Computed values

an excess hydrogen atom in a-Ta50Si20N30 (mean across supercells, quantum tunneling not included) was studied in PBEsol + harmonic transition-state theory on rescaled r²SCAN geometries and vibrations (remark: not checked against measurements; for H in metallic glasses such barriers are mostly above the measured ones; a learned potential made the glass; may be off by several orders of magnitude), where its decimal logarithm of diffusivity D in m²·s⁻¹ at T = 25 °C equals -22.8, its decimal logarithm of diffusivity D in m²·s⁻¹ at T = 100 °C equals -19.5 and its decimal logarithm of diffusivity D in m²·s⁻¹ at T = 400 °C equals -13.5.
Within r²SCAN, an O atom (bonded to 1 In, 1 Ga and 1 Zn; 3.19 Å from the defect) at an O vacancy holding one H (charge -1; as H on metal; the missing O was bonded to 2 In, 1 Ga and 1 Zn; nearest metals Ga at 2.1 Å, In at 2.2 Å, Zn at 2.2 Å, In at 2.4 Å and Zn at 3.2 Å) in amorphous In-Ga-Zn-O (In:Ga:Zn = 1:3:2) (remark: such values missed their lab check; a learned potential made the glass; it may ionize in a larger cell; metals trap two of the electrons, and in HSE06 such forms are almost never as stable as charge +1) is found to have a ¹⁷O QCC (C_Q) of 3.98 MHz and an EFG asymmetry parameter η of 0.30.
Within PBEsol ΔSCF on r²SCAN geometries, a Cl substitutional on O neighboring a Zr vacancy in monoclinic zirconium oxide (P21/c, #14) (charge -1, on the O site with 3 Zr at 2.05 to 2.16 Å, atom: Cl with 1 O at 1.67 Å and 2 Zr at 2.94 to 3.25 Å, part of the defect) (remark: such values missed their lab check, which had only other elements) is found to have a ΔEB(Cl 2p) relative to Cl_O (q = +1) of 0.67 eV.
Within PBEsol on r²SCAN geometries, Sc on W's site in WN (Pm-3m) (remark: not checked against measurements) is found to have a heat of solution of scandium (references: bulk Sc and bulk W) of -0.58 eV.
Within HSE06, a Se substitutional on N in wurtzite aluminium nitride (P63mc, #186) (charge 0, spin 1/2, about Cs symmetry, nucleus: Al with 3 N at 1.88 to 1.89 Å, 1 Se at 2.36 Å and 2 Al at 2.62 to 2.64 Å, with the most spin) (remark: the isotropic part lacks core polarization) is found to have a principal ²⁷Al hyperfine coupling of smallest magnitude of 231 MHz, an intermediate-magnitude principal value of the ²⁷Al hyperfine tensor of 231 MHz and a principal ²⁷Al hyperfine coupling of largest magnitude of 322 MHz.
A La substitutional on Zr neighboring a La substitutional on Zr in zirconium orthosilicate (I41/amd, #141) (charge -1, spin 1/2, about Cs symmetry, nucleus: O with 1 Si at 1.60 Å, 1 Zr at 2.14 Å and 1 La at 2.53 Å, 2.44 Å from the atom with the most spin) was studied in HSE06, where its ¹⁷O Fermi contact term equals -13.2 MHz, its ¹⁷O dipolar hyperfine coupling T (A∥ = a_iso + 2T) equals -31.9 MHz, its oxygen-17 quadrupole coupling constant (QCC) equals 4.03 MHz, its EFG asymmetry parameter η equals 0.79, its N↑ − N↓ in the atom's Voronoi cell equals 0.186 electrons and its integrated s spin density inside the atomic PAW sphere equals 0.003 electrons.
Within RPBE//r²SCAN+rVV10, the reaction Sn(C2H5)2* + F* + C2H6(g) → Sn(C2H5)3* + HF(g) at a top Sn atom (originally bonded to 6 F) on SnF4(001) surface (simulation cell with a 1.65 nm² cross-section parallel to the surface) (remark: not checked against measurements; a state may be metastable) is found to have a ligand uptake energy (negative = exothermic) of 0.29 eV.
Within LAK on r²SCAN geometries, the metal atom (of those within 4 Å) whose 1s level changes most at interstitial H (charge +1) in amorphous oxide of Ga and Zn in the atomic ratio 2:1 (remark: such values missed their lab check; a learned potential made the glass; some sites include a lasting rearrangement of the glass) is found to have a largest magnitude of the ⁷¹Ga quadrupole coupling constant C_Q over 19 sites where the metal is Ga of 32.8 MHz, a site-to-site variation (1σ) in the magnitude of the ⁷¹Ga nuclear quadrupole coupling constant C_Q among 19 gallium sites of 6.4 MHz, a mean magnitude of the ⁷¹Ga quadrupole coupling constant C_Q over the 14 sites bonded to 4 O of 18.3 MHz and a mean magnitude of the ⁷¹Ga quadrupole coupling constant C_Q over the 4 sites bonded to 5 O of 18.2 MHz.
An Al substitutional on Ge in hexagonal germanium oxide (charge +1, spin 1, about C2 symmetry, nucleus: O with 1 Al at 1.84 Å and 1 Ge at 1.86 Å, with the most spin, mean of 2 alike) was studied in HSE06, where its ¹⁷O HFC principal value Aii (lowest in magnitude) equals 38.3 MHz, its ¹⁷O principal hyperfine coupling constant (middle by magnitude) equals 40.3 MHz, its largest-magnitude principal value of the ¹⁷O hyperfine tensor equals -154 MHz and its core correction A1c to the ¹⁷O Fermi-contact hyperfine coupling equals 54.5 MHz.
The etch step (*Ge)2(*GeH)Ge(OH) + HBr(g) → (*Ge)2GeBr(OH) + *GeH2 (HBr breaking the Ge-Ge dimer bond) on Ge(100)-(2×1), with one OH and one H on each dimer, and every OH on the same side of the row (at the Ge that starts bonded to O at 1.80, Ge at 2.44, Ge at 2.45 and Ge at 2.51 Å, whose 2.51 Å bond breaks, 1.28 nm² cell) was studied in RPBE//r²SCAN+rVV10 (remark: r2SCAN+rVV10 missed its lab check on barriers; a higher saddle may lie on the way; a proton is already shared or passed in the adsorbed state), where its barrier height ΔE‡ above the adsorbed pre-reaction complex equals 1.42 eV.
An unsupported nanowire of diameter 0.6 nm with its axis along [010], made of Cu3Al (Pmmn, #59) (12-atom periodic unit of composition Al3Cu9, a shorter than b, T = 300 K, axial transport) was studied in PBEsol on rescaled r²SCAN geometries (remark: not checked against measurements; partly reconstructed from the ideal cut), where its conductance in the ballistic limit equals 4.56 G₀, its G_ballistic/A equals 1.26 ×10¹⁵ S/m², its ballistic conductance per unit area relative to bulk equals 1.32 and its electrical conductivity normalized to the bulk value for the same constant relaxation time equals 0.968.
Within PBEsol on rescaled r²SCAN geometries, a free-standing 1.13 nm thick (10-10) film of VSi2 (P6222) (17 atomic layers, both faces Si-terminated and cut 0.64 Å above the next Si layer) (remark: functionals differ widely on its moments) is found to have a Fermi-level DOS per atom of 0.826 states/(eV atom).
Within RPBE//rev-vdW-DF2, Al(CH3)2Cl adsorbed on Al-terminated RuAl(100) precovered with 2.5 acac per nm² (1.61 nm² cell, acac: acetylacetonate) (remark: the same calculation in rev-vdW-DF2 missed its lab check on clean surfaces) is found to have an adsorption energy ΔE_ads (exothermic negative) of -0.14 eV.
A Si atom (bonded to 2 F, and to O and Ru of the surface) of intact adsorbed SiF2 on Ru(0001) with a quarter monolayer of atomic oxygen adsorbed at hcp hollows in a (2×2) arrangement (coverage = 0.99/nm2) was studied in r²SCAN ΔSCF on r²SCAN+rVV10 geometries (remark: its lab check passed, but had no case like this; a bond of the surface opens), where its Si 2p3/2 core-level binding energy relative to EF (calibrated against one experimental peak) equals 100.93 eV.
Within r²SCAN+rVV10, the reaction TiCl4 → TiCl3* + Cl* (dissociative adsorption) on monolayer MoS2, with one top S in 16 missing (1.40 nm² cell) is found to have a ZPE correction to the adsorption energy of the unreacted adsorbed state of 0.01 eV.
Within rev-vdW-DF2, Co(CO)4 adsorbed on Si-terminated CoSi2(111) precovered with 5.4 CH3 per nm² (1.12 nm² cell) (remark: the surface itself rearranges) is found to have a longest C–O bond in the adsorbed species of 1.29 Å.
the reaction Si2Cl6* → 2 SiCl3* on Si-terminated tetragonal MoSi2(112) precovered with 16.9 Si per nm² (1.24 nm² of surface per periodic cell) was studied in harmonic transition-state theory on RPBE//rev-vdW-DF2 (remark: the surface itself rearranges; the layer rearranges into a lower form than its reference; the layer has a lower arrangement that the search missed; counts from the reactant's rearranged layer; a lower path, on which other bonds change too, may exist; DFT didn't follow the whole path; may be too fast, as any rise to the separated fragments isn't counted; the reactant is unbound in this method, so this means little), where its log10 of the forward rate constant in s⁻¹ at 200 °C equals 1.7, its log10 of the forward rate constant in s⁻¹ at 300 °C equals 3.6 and its log10 of the forward rate constant in s⁻¹ at 400 °C equals 5.0.
Within r²SCAN, a Si substitutional on Ga neighboring a Zn substitutional on Ga in zinc-blende gallium(III) arsenide (F-43m, #216) (charge 0, Cs symmetry, local vibrational mode: the 3rd highest of 3) is found to have a harmonic vibrational frequency shift on substituting ³⁰Si for the defect's ²⁸Si of -10.1 cm-1.
A Sn substitutional on Si neighboring a Sn substitutional on Si in α-quartz silicon dioxide (charge -1, spin 1/2, about C1 symmetry, nucleus: O with 1 Si at 1.59 Å and 1 Sn at 1.95 Å, 3.57 Å from the atom with the most spin) was studied in HSE06 (remark: a lower, rearranged state exists), where its ¹⁷O HFC principal value Aii (lowest in magnitude) equals -78.9 MHz, its ¹⁷O principal hyperfine coupling constant (middle by magnitude) equals -79.3 MHz, its largest-magnitude principal value of the ¹⁷O hyperfine tensor equals -97.5 MHz and its core correction A1c to the ¹⁷O Fermi-contact hyperfine coupling equals 3.33 MHz.
the Ru impurity in a Σ3(110) twist boundary of BCC Mo (substitutional at Mo site, 4.75 solute atoms/nm²) was studied in PBEsol + Landauer transport (remark: the same calculation in r2SCAN missed its lab check on pure metals' clean boundaries; may not be converged), where its solute-induced increase in specific grain boundary resistance equals -0.005 fΩ m², its areal resistance equals 0.736 fΩ m², its average electron reflection coefficient equals 46.9 % and its specific Landauer conductance (per unit area) equals 0.6365 ×10¹⁵ S/m².
An N atom (in H3N2; bonded to H and N, and to Ti of the surface; accepting an H bond from O) of the adsorbed product of the step N2H4 → NHNH2* + H* (N2H4 dissociates at a bond to H) on bare rutile-phase TiO2 (110) substrate (coverage = 0.87/nm2) was studied in r²SCAN on r²SCAN+rVV10 geometries (remark: the product may have lower forms), where its ground-state partial charge on N from Bader analysis equals -0.85 e, its N Bader charge (core-hole state, incl. hole charge) equals -0.86 e and its number of electrons gained by the adsorbate on core-hole formation from Bader analysis, which overestimates the charge transfer equals 0.43.
Within r²SCAN ΔSCF, a Hf substitutional on Al neighboring a Zr substitutional on Al in alpha-aluminium oxide (R-3c, #167) (charge -2, atom: Zr with 6 O at 2.13 to 2.26 Å, 1 Hf at 2.52 Å and 1 Al at 2.70 Å, part of the defect) (remark: such values missed their lab check, which had only other elements) is found to have a ΔEB(Zr 3d) relative to Zr_Al (q = +1) of -6.51 eV, an initial-state component of the Zr 3d XPS chemical shift, referenced to zirconium substituting for aluminum in the +1 charge state of -5.62 eV and a final-state component of the Zr 3d CLS (vs. Zr_Al with q = +1) of -0.89 eV.
Within rev-vdW-DF2, AlHI adsorbed on Al-terminated D023-ZrAl3(110) (remark: this method missed its lab check) is found to have an energy of formation from Al(s) and HI(g) of -1.90 eV.
Within optB88-vdW//rev-vdW-DF2, Rh(acac)(cod) adsorbed on Rh(111) precovered with 23.5 B per nm² (1.57 nm² cell, acac: acetylacetonate, cod: 1,5-cyclooctadiene) (remark: the same calculation in rev-vdW-DF2 missed its lab check on clean surfaces; the surface itself rearranges; an adsorbed state may be short-lived; the layer has a lower arrangement that the search missed; the search may have missed a lower arrangement of the layer; it binds differently on the clean surface) is found to have a change in adsorption energy relative to the clean surface (positive = weaker binding) of 0.00 eV.
Within HSE06 (relaxed in HSE06), hydrogen interstitial (H_i) in a-In-Ga-Zn-O with In:Ga:Zn = 2:1:1 (171-atom model no. 8, EF = E_CBM, chemical potential from ½H2) (remark: a learned potential made the glass; not checked against measurements) is found to have a defect formation energy at the lowest-energy site (q = -1, only the hydride counted for q = -1) of 0.74 eV.
an extra Mo atom in amorphous As2Se3 (charge +5, Fermi level at mid-gap, mean over cells' lowest sites) was studied in r²SCAN+rVV10 on r²SCAN geometries (remark: not checked against measurements; a learned potential made the glass; the guest binds to a flaw of the glass in some cells), where its E_sol vs. bulk Mo equals 3.70 eV and its solution energy relative to an isolated Mo atom equals -2.28 eV.
Within r²SCAN on HSE06 geometries, Mg on Hf's site next to a vacancy of O in HfZrO4 (Pc) (polar orthorhombic phase, Hf and Zr in alternate (001) planes, charge -1, spin 1/2, on the O site with 2 Hf and 1 Zr at a mean 2.11 Å, about C1 symmetry, nucleus: Zr with 7 O at 2.04 to 2.28 Å, 3.54 Å from the atom with the most spin) (remark: the isotropic part is numerically unsure by about 3 MHz; the isotropic part lacks core polarization; in a test radical the isotropic part was over 25% off the all-electron value) is found to have an isotropic component of the ⁹¹Zr hyperfine tensor of -11.9 MHz.
an extra Pt atom in amorphous Ru72B28 (relaxed from the largest voids, mean over sites) was studied in RPBE on r²SCAN geometries (remark: the same calculation in r2SCAN missed its lab check; a learned potential made the glass; other atoms move most in some hops; single hops understate the barrier to diffusion), where its energy barrier of the most facile single hop equals 1.68 eV.
Within r²SCAN, an O atom (bonded to 2 In and 1 Ga; 3.15 Å from the defect) at interstitial H (charge -1; as H on metal; nearest metals Zn at 1.7 Å, In at 1.8 Å, In at 2.6 Å, In at 3.3 Å and Ga at 3.7 Å) in amorphous In-Ga-Zn oxide (In:Ga:Zn = 3:2:1) (remark: such values missed their lab check; a learned potential made the glass; usually not the lowest form at this charge) is found to have a ¹⁷O QCC (C_Q) of 5.83 MHz and an EFG asymmetry parameter η of 0.07.
Within r²SCAN, bulk InSb (F-43m) in which 3.12% of the antimony sites are occupied by phosphorus (impurity density 4.5×10²⁰ cm⁻³) (periodic impurity array (q = 0), undoped r2SCAN+rVV10 latt. params., w/o SOC) (remark: not checked against measurements) is found to have a no. of free carriers per dopant (host conduction or valence band) of 0.00.
Within rev-vdW-DF2, the reaction CCHCHC* → 2 CHC* on Ir(100) is found to have a transition-state C–C bond length for the bond being broken of 2.00 Å, an imaginary frequency of the transition state (magnitude, rigid slab) of 659 cm-1, a net adsorbate charge at the transition state from Bader analysis of -0.76 e and a ΔZPE‡ (forward) of -0.10 eV.
gaseous Ta(NtBu) (name: (tert-butylimido)tantalum) was studied in binary-encounter-Bethe (BEB) theory on Hartree-Fock orbitals with an ωB97M-V threshold (remark: not checked against measurements; its ionization threshold is unsure), where its total ionisation cross section σ_ion for 8 eV electrons equals 0.498 Å², its total ionisation cross section σ_ion for 10 eV electrons equals 1.65 Å², its total ionisation cross section σ_ion for 12 eV electrons equals 2.96 Å² and its total ionisation cross section σ_ion for 15 eV electrons equals 5.08 Å².